{"formula": "Hf₃GeO₈", "sg": "I-42m", "xc": "hybrid DFT (HSE06)", "formation energy from the elements [eV per atom]": -3.15}
{"formula": "thortveitite-type In₂Si₂O₇", "case": "temperature: 300", "xc": "DFT (r2SCAN)", "largest eigenvalue of κ_lat (r2SCAN, phonon BTE, T = 300 K) [W m-1 K-1]": 10.91, "mean κ_lat at room temperature with no phonon–isotope scattering (r2SCAN phonon BTE) [W m-1 K-1]": 9.31, "four-phonon contribution to the total scattering rate of heat-carrying phonons at room temperature (BTE, r2SCAN) [%]": 11.8, "phonon MFP at 50% of cumulative κL at room temperature from the Boltzmann transport equation with r2SCAN [nm]": 57.6, "phononic thermal conductivity κph parallel to the crystallographic a axis at room temperature from the BTE at the r2SCAN level [W m-1 K-1]": 9.13, "κ_lat,b (300 K, BTE, r2SCAN) [W m-1 K-1]": 7.90}
{"formula": "TlSbO₄", "sg": "P2₁/c", "xc": "DFT (r2SCAN)", "r2SCAN electronic dielectric constant": 5.31}
{"formula": "MgAg3Sn", "sg": "Cmcm", "case": "(111) surface", "xc": "DFT (r2SCAN)", "vacuum work function [eV]": 4.12}
{"formula": "kyawthuite (BiSbO₄)", "xc": "Boltzmann equation in r²SCAN", "fractional contribution of intermode tunnelling to κph at room temperature from the phonon Boltzmann equation in r2SCAN [%]": 3.39, "r2SCAN Boltzmann-transport lattice thermal conductivity anisotropy (highest/lowest direction) at room temperature": 1.74, "lowest directional κL at room temperature (r2SCAN, phonon BTE) [W m-1 K-1]": 6.19, "mean ratio of phonon line width to phonon frequency at room temperature (DFT-BTE, r2SCAN) [%]": 1.43, "average κL at room temperature (BTE, r2SCAN) [W m-1 K-1]": 8.02}
{"formula": "chalcopyrite GaCuTe₂", "xc": "r²SCAN+rVV10 with the gap of HSE06, with independent particles", "maximum principal long-wavelength index of refraction": 3.19, "WDD single-effective-oscillator energy Eo [eV]": 3.6}
{"formula": "AlTi₂N", "sg": "P6₃/mmc", "xc": "linear response in r²SCAN", "electron-phonon interaction constant λ": 0.28}
{"formula": "Sr4TlSn3", "sg": "Pmm2", "xc": "DFT (r2SCAN)", "net magnetic moment μ [μ_B/atom]": 0.00}
{"formula": "Au₃Sr₂As", "sg": "Fmmm", "xc": "r²SCAN+rVV10", "B0 [GPa]": 64}
{"formula": "Y₄O₄S₃", "sg": "Amm2", "xc": "r²SCAN+rVV10", "mean atomic volume [Å³/atom]": 16.7}
{"formula": "tetragonal Pt₂Si", "case": "wavelength: 633, thickness: 10", "xc": "DFT-PBEsol", "average 400–700 nm optical absorption per particle volume for a small spherical nanoparticle in water [μm² per μm³]": 20.4, "average 700–1350 nm optical absorption per particle volume for a small spherical nanoparticle in water [μm² per μm³]": 4.4, "avg. imaginary dielectric constant from band-to-band transitions (800–2500 nm)": 15.5}
{"formula": "MgS", "sg": "F-43m", "xc": "DFT (r2SCAN)", "r2SCAN electronic dielectric constant": 3.77, "lab value": "MgS (rock-salt, Fm-3m): electronic permittivity = 5.11"}
{"formula": "SnIn₂S", "sg": "I-42d", "xc": "DFT (r2SCAN)", "B0 [GPa]": 43}
{"formula": "Zr3AsTe3", "sg": "P21/m", "xc": "r²SCAN+rVV10", "shear elastic modulus [GPa]": 40, "E [GPa]": 99}
{"formula": "RhLaS₃", "sg": "Pnma", "xc": "r²SCAN+rVV10", "net magnetic moment μ [μ_B/atom]": 0.00}
{"formula": "BiAcO₃", "sg": "P2₁/c", "xc": "r²SCANh", "computed band-gap energy [eV]": 2.97}
{"formula": "CdGaPS", "sg": "R3m", "xc": "DFT (r2SCAN)", "r2SCAN electronic dielectric constant": 7.48}
{"formula": "wurtz-kesterite ZnLi₂GeSe₄", "xc": "DFT (r2SCAN)", "computed minimum vertical gap between the valence and conduction bands [eV]": 2.41, "lab value": "band gap = 2.5 eV (monoclinic, approximate value)"}
{"formula": "Zn₂GeTe₄", "sg": "I-42m", "xc": "strained cells' levels (r²SCAN, without spin-orbit coupling)", "valence-band deformation potential [eV]": 2.1}
{"formula": "Tl₃AsSe₄", "sg": "Pnma", "xc": "DFT (r2SCAN)", "net magnetic moment μ [μ_B/atom]": 0.00}
{"formula": "SnHfO₄", "sg": "P2/c", "case": "temperature: 300", "xc": "Boltzmann equation in r²SCAN", "average κL at room temperature (BTE, r2SCAN) [W m-1 K-1]": 15.82, "lowest directional κL at room temperature (r2SCAN, phonon BTE) [W m-1 K-1]": 12.35, "r2SCAN Boltzmann-transport lattice thermal conductivity anisotropy (highest/lowest direction) at room temperature": 1.50, "mean ratio of phonon line width to phonon frequency at room temperature (DFT-BTE, r2SCAN) [%]": 1.08, "fractional contribution of intermode tunnelling to κph at room temperature from the phonon Boltzmann equation in r2SCAN [%]": 1.94}
{"formula": "FeRb₃O₃", "sg": "C2/m", "xc": "hybrid DFT (HSE06)", "computed minimum vertical gap between the valence and conduction bands [eV]": 3.53}
{"formula": "VCrMg₃₀O₃₂", "sg": "P4/mmm", "xc": "r²SCAN+U", "theoretical density [g cm⁻³]": 3.72, "energy above the lowest-energy combination of other phases [meV/atom]": 22}
{"formula": "Y2Ir3Al", "sg": "R-3m", "xc": "DFT (r2SCAN)", "computed band-gap energy [eV]": 0.00}
{"formula": "ZnAgPr", "sg": "Imm2", "xc": "DFT (r2SCAN)", "remark": "4f moments left out", "net magnetic moment μ [μ_B/atom]": 0.00}
{"formula": "n = 3 Ruddlesden-Popper Ti₃Ca₄O₁₀", "case": "(001) facet", "xc": "DFT (r2SCAN)", "ionisation energy [eV]": 4.57}
{"formula": "Al₃Sr₃N₅", "sg": "P-1", "xc": "r²SCAN, of the electrons alone, at long wavelengths", "n_max − n_min": 0.063, "n": 2.211}
{"formula": "Th6Mn23-type Lu6Fe23", "sg": "Fm-3m", "xc": "DFT (r2SCAN)", "shear elastic modulus [GPa]": 75, "E [GPa]": 189}
{"formula": "Cr₃Se₈", "sg": "R-3", "xc": "DFT (r2SCAN)", "mean atomic volume [Å³/atom]": 20.9}
{"formula": "Nb₃Tl₂Se₆", "sg": "R32", "xc": "DFT (r2SCAN)", "majority-minus-minority spin polarisation of the current [%]": 0.00, "ωp,min over all directions [eV]": 0.34, "ħω_p (largest principal component) [eV]": 2.27, "ρλ product [10⁻¹⁶ Ω m²]": 45.6, "minimum ρλ over the transport axes [10⁻¹⁶ Ω m²]": 30.8, "rms Fermi velocity [10⁵ m/s]": 3.15}
{"formula": "GaK₃O₃", "sg": "C2/m", "xc": "DFT (r2SCAN)", "theoretical density [g cm⁻³]": 3.15, "energy above the lowest-energy combination of other phases [meV/atom]": -34, "E_coh per atom [eV per atom]": 3.76}
{"formula": "OsLa₃Si₂", "sg": "Pnma", "xc": "DFT (r2SCAN)", "superconducting gap variation over the Fermi surface (r2SCAN) [%]": 34, "clean-limit coherence length (r2SCAN) [nm]": 10, "clean-limit London penetration depth (r2SCAN) [nm]": 141, "twice the first moment of the Eliashberg function α²F(ω) in r2SCAN [meV²]": 286, "logarithmic average phonon frequency ω_log in r2SCAN [meV]": 10.4}